DFT results

rhombohedral BaBi2O4 (R-3m) was studied in r2SCAN+rVV10, where its electrons per atom (filled shells, Ba 5p) equals 5.9, its band centre from the valence band top (filled shells, Ba 5p) equals -10.31 eV, its electrons per atom (filled shells, Bi 6s) equals 1.7, its band centre from the valence band top (filled shells, Bi 6s) equals -8.34 eV, its electrons per atom (filled shells, Bi 6p) equals 1.5 and its band centre from the valence band top (filled shells, Bi 6p) equals -3.17 eV.

Sr2Ga2F10·H2O (Cmce) was studied in r²SCAN, where its distance to the next valence band equals 0.00 eV.

Within r²SCAN, rhombohedral Zr3TiCo8 (R3m) (remark: metallic, and in good metals electrons carry most of the heat) is found to have a bulk over shear modulus of 2.16, a longitudinal sound speed of 5.80 km/s, a transverse sound speed of 3.10 km/s, a mean sound speed of 3.47 km/s, a Debye temperature of 432 K and a minimum lattice thermal conductivity of 1.2 W/(m K).

Within r²SCAN, Sc6AuBi2 (P-62m) is found to have a nearest neighbours (Sc–Au) of 2.77 Å and a nearest neighbours (Sc–Bi) of 3.03 Å.

tetragonal Sr2Ni4GeP3 (P4mm) was studied in r²SCAN, where its nearest neighbours (Ni–P) equals 2.22 Å, its nearest neighbours (Ni–Ge) equals 2.33 Å and its nearest neighbours (Sr–P) equals 3.17 Å.

CaIr2P2 (P3221) was studied in r²SCAN, where its shear modulus equals 54.6 GPa, its Young's modulus equals 146 GPa, its Poisson ratio equals 0.34, its density equals 9.06 g/cm³, its hydrostatic bulk modulus equals 148 GPa and its universal anisotropy index equals 0.38.

rhombohedral Tl3Ce3VSe8 (R-3m) was studied in r2SCAN+rVV10, where its sizes of spin moments (with spin-orbit coupling, Ce) equals 0.69 μB, its sizes of spin moments (with spin-orbit coupling, V) equals 1.97 μB and its net spin moment (with spin-orbit coupling) equals 3.97 μB per formula unit.

Within r2SCAN+rVV10, orthorhombic FrSb (P212121) is found to have a mean Bader basin volume (Fr) of 47.4 Å³ and a mean Bader basin volume (Sb) of 48.9 Å³.

Within r2SCAN+rVV10, monoclinic Rb3KU2Se6 (C2/m) is found to have an electrons per atom (filled shells, Rb 4p) of 6.0, a band centre from the valence band top (filled shells, Rb 4p) of -11.33 eV, an electrons per atom (filled shells, K 3p) of 6.0, a band centre from the valence band top (filled shells, K 3p) of -13.45 eV, an electrons per atom (filled shells, U 6d) of 2.3 and an electrons per atom (filled shells, U 5f) of 2.9.

Within r²SCAN, Sr2NH (R-3m) is found to have an electron density of states mass of 1.6 m_e, an effective density of conduction states at 300 K of 4.9e+19 per cm³, a distance to the next conduction band of 0.93 eV, a hole mass of 11 m_e, a hole density of states mass of 28 m_e and an effective density of valence states at 300 K of 3.8e+21 per cm³.

Within r²SCAN, monoclinic Sr6CaY2Cu6Ga3O21 (Cc) is found to have an electrons per atom (filled shells, Ga 4p) of 0.8, a band centre from the Fermi level (filled shells, Ga 4p) of -3.42 eV, an electrons per atom (filled shells, O 2p) of 5.1 and a band centre from the Fermi level (filled shells, O 2p) of -2.79 eV.

rhombohedral Bi3P (R3m) was studied in r2SCAN+rVV10, where its permittivity at 633 nm (ε1) equals -1.0 and its permittivity at 633 nm (ε2) equals 44.

Within r²SCAN, orthorhombic La2PdAg3 (Pmm2) is found to have an absorption of a small sphere in water (400 to 700 nm) of 27 μm²/μm³ and an absorption of a small sphere in water (700 to 1350 nm) of 5.5 μm²/μm³.

Within r²SCAN, tetragonal Fe4Ir2GaSi (P-4m2) is found to have a bulk modulus of 209 GPa.

Within r²SCAN, orthorhombic ScNiGa (Pnma) is found to have an electrons per atom (filled shells, Ga 4p) of 2.7 and a band centre from the Fermi level (filled shells, Ga 4p) of -2.72 eV.

BiInSbO6 (P42nm) was studied in r²SCAN, where its electrons per atom (filled shells, O 2p) equals 5.0 and its band centre from the Fermi level (filled shells, O 2p) equals -3.59 eV.

hexagonal SmH3 (P-3c1) was studied in r²SCAN, where its bulk modulus equals 77 GPa. Experiment gives SmH3 (hcp) a bulk modulus of 70 GPa (pressure derivative fixed at 4, X-ray compression).

Within r2SCAN+rVV10, monoclinic K3YBi2Te6 (C2/m) is found to have a mean Bader basin volume (K) of 22.6 Å³, a mean Bader basin volume (Y) of 16.8 Å³, a mean Bader basin volume (Bi) of 26.4 Å³ and a mean Bader basin volume (Te) of 49.0 Å³.

Within r²SCAN, orthorhombic Au4In (Imma) is found to have an interband ε2 (3 eV) of 7.2 and an interband ε2 (5 eV) of 5.0.

monoclinic Bi3InSn2Se8 (C2/m) was studied in r2SCAN+rVV10, where its electron density of states mass equals 0.40 m_e, its effective density of conduction states at 300 K equals 6.2e+18 per cm³, its distance to the next conduction band equals 0.58 eV, its hole mass equals 0.78 m_e, its hole density of states mass equals 1.2 m_e and its effective density of valence states at 300 K equals 3.3e+19 per cm³.

Within r2SCAN+rVV10, tetragonal Rb2YbCdAs2 (P-4m2) is found to have a nearest neighbours (Cd–As) of 2.85 Å, a nearest neighbours (Yb–As) of 2.85 Å and a nearest neighbours (Rb–As) of 3.62 Å.

hexagonal VMnP (P-62m) was studied in r²SCAN, where its unscreened plasma energy of free electrons equals 2.20 eV, its lowest plasmon equals 22.27 eV, its plasmonic quality −ε1/ε2 at 633 nm equals 0.09, its sunlight absorbed by an opaque piece equals 40 %, its daylight through a 10 nm film equals 20 % and its mean interband ε2 from 800 to 2500 nm equals 49.

Within r²SCAN, hexagonal ThRu3B2 (P6/mmm) is found to have a shear modulus of 110 GPa, a Young's modulus of 286 GPa, a Poisson ratio of 0.30, a density of 11.4 g/cm³, a hydrostatic bulk modulus of 242 GPa and a universal anisotropy index of 0.20.

Within r2SCAN+rVV10, BaAu2Sb2 (P21/m) is found to have a mean Bader charge (Ba) of 1.34 e, a mean Bader charge (Au) of -0.72 e and a mean Bader charge (Sb) of 0.05 e.